At the optB88-vdW//r2SCAN+rVV10 level, (cyclopentadienyl)indium adsorbed on a full inhibitor layer of butanethiol (bound by BuSH → C4H9S* + ½ H2; 5.6 per nm²), less one molecule per cell, on clean (100) surface of TiN (supercell area of 1.78 nm²) (remark: not checked against measurements; its electronic state is in doubt; the reference layer relaxed to a lower form) shows a molecular adsorption energy (negative if bound) of -0.51 eV. According to HSE06-D3(BJ)//r2SCAN+rVV10, methoxo(methyl)bis(methylcyclopentadienyl)hafnium adsorbed on α-cristobalite SiO2(101) with 4.9 Cl per nm² (1.63 nm² cell) (remark: not checked against measurements) has a molecular adsorption energy (negative if bound) of -0.75 eV. According to ωB97M-V//r2SCAN+rVV10, H2O adsorbed on a full inhibitor layer of butanoic acid (bound by nPrCOOH + OH* → C4H7O2* + H2O; 5.0 per nm²) on amorphous HfO2 with 6.7 OH/nm² (supercell area of 1.19 nm²) (remark: r2SCAN+rVV10 missed its lab check on layers' densities and losses; one patch of a glass that a learned potential made) has a molecular adsorption energy (negative if bound) of -0.86 eV. At the HSE06-D3(BJ)//r2SCAN+rVV10 level, bis(hexafluoroacetylacetonato)copper adsorbed on amorphous Si3N4 with 4.3 NH2 and 4.3 NH per nm² (2.33 nm² cell) (remark: not checked against measurements; a lower, reacted state exists; one patch of a glass that a learned potential made; the slab has a lower form) shows a molecular adsorption energy (negative if bound) of -1.62 eV. At the ωB97M-V//r2SCAN+rVV10 level, bis(acetylacetonato)dioxomolybdenum adsorbed on a full inhibitor layer of acetic acid (bound by AcOH + OH* → C2H3O2* + H2O; 5.4 per nm²) on amorphous Al2O3 with 7.2 OH/nm² (supercell area of 1.11 nm²) (remark: not checked against measurements; crowded by its periodic images; one patch of a glass that a learned potential made; the reference layer relaxed to a lower form; the slab has a lower form) shows a molecular adsorption energy (negative if bound) of -1.08 eV. At the r2SCAN+rVV10 level, MoCl5 adsorbed on a full inhibitor layer of aniline (bound by aniline → C6H6N* + ½ H2; 2.7 per nm²), less one molecule per cell, on W (110), bare (supercell area of 1.48 nm²) (remark: not checked against measurements) shows a molecular adsorption energy (negative if bound) of -5.21 eV. At the optB88-vdW//r2SCAN+rVV10 level, bis(ethylcyclopentadienyl)ruthenium adsorbed on bare W2N(001) isostructural with tetragonal β-Mo2N (supercell area of 1.46 nm²) (remark: not checked against measurements; crowded by its periodic images; its electronic state is in doubt; the adsorbed molecule has a nearly broken bond; the slab has a lower form) shows a molecular adsorption energy (negative if bound) of -3.62 eV. According to optB88-vdW//r2SCAN+rVV10, methoxo(methyl)bis(methylcyclopentadienyl)hafnium adsorbed on OH/H-terminated Si(100)-(2×1) (one of each per dimer, all OH on the same side of the dimer row) (supercell area of 1.18 nm²) (remark: not checked against measurements) has a molecular adsorption energy (negative if bound) of -1.23 eV. According to optB88-vdW//r2SCAN+rVV10, (cyclopentadienyl)tris(dimethylamido)hafnium adsorbed on a full inhibitor layer of (dimethylamino)dimethyl(octyl)silane (bound by SiMe2(nOct)(NMe2) → SiC12H28N* + ½ H2; 1.9 per nm²), less one molecule per cell, on Ru (0001), bare (supercell area of 1.57 nm²) (remark: not checked against measurements; a better pose may have been missed; the inhibitors move aside, over an unknown barrier; the reference layer relaxed to a lower form) has a molecular adsorption energy (negative if bound) of -1.37 eV. At the r2SCAN+rVV10 level, (cyclopentadienyl)tris(dimethylamido)hafnium adsorbed on a full inhibitor layer of butanoic acid (bound by nPrCOOH → C4H7O2* + ½ H2; 6.1 per nm²), less one molecule per cell, on Cu (111), bare (supercell area of 1.48 nm²) (remark: not checked against measurements) shows a molecular adsorption energy (negative if bound) of -0.61 eV. According to optB88-vdW//r2SCAN+rVV10, tricarbonyl(trimethylenemethane)ruthenium adsorbed on a full inhibitor layer of butylphosphonic acid (bound by BuPO3H2 → PC4H10O3* + ½ H2; 5.4 per nm²), less one molecule per cell, on Co (0001), bare (supercell area of 1.47 nm²) (remark: not checked against measurements) has a molecular adsorption energy (negative if bound) of -0.86 eV. According to rev-vdW-DF2//r2SCAN+rVV10, tetrakis(dimethylamido)hafnium adsorbed on a full inhibitor layer of (dimethylamino)trimethylsilane (bound by SiMe3(NMe2) → SiC5H14N* + ½ H2; 2.0 per nm²) on Rh (111), bare (supercell area of 0.99 nm²) (remark: not checked against measurements; its electronic state is in doubt; r2SCAN+rVV10's magnetism here may be an artefact) has a molecular adsorption energy (negative if bound) of -0.86 eV. At the HSE06-D3(BJ)//r2SCAN+rVV10 level, MoCl5 adsorbed on Si0.5Ge0.5(100) with OH on the Si end and H on the Ge end of each dimer, placed on alternate sides of the row (supercell area of 1.22 nm²) (remark: not checked against measurements; its electronic state is in doubt; one random arrangement of the alloy) shows a molecular adsorption energy (negative if bound) of -1.77 eV. At the rev-vdW-DF2//r2SCAN+rVV10 level, bis(tert-butylimido)bis(dimethylamido)molybdenum adsorbed on bare cubic-phase TaN(100) with a distortion (supercell area of 1.54 nm²) (remark: not checked against measurements; a structure isn't fully relaxed; its electronic state is in doubt; the adsorbed molecule has a nearly broken bond; the ideal slab's distortion is peculiar to this cell) shows a molecular adsorption energy (negative if bound) of -5.66 eV. At the optB88-vdW//r2SCAN+rVV10 level, MoF6 adsorbed on a full inhibitor layer of trimethoxy(propyl)silane (bound by Si(nPr)(OMe)3 → SiC5H13O2* + CH2O* + ½ H2; 2.0 per nm²), less one molecule per cell, on Mo (110), bare (supercell area of 1.54 nm²) (remark: not checked against measurements; the reference layer relaxed to a lower form) shows a molecular adsorption energy (negative if bound) of -4.54 eV.